| formula | symmetry | method | lowest zone-centre optic mode frequency (negative when imaginary) [cm^-1] |
|---|---|---|---|
| ordered TaW0.5Mo1.5 | Amm2, #38 | EAM (force field) | 93.21 |
| CaMnCoP2 | I-4m2, #119 | PET-OMat-S (machine-learned potential) | 181.8 |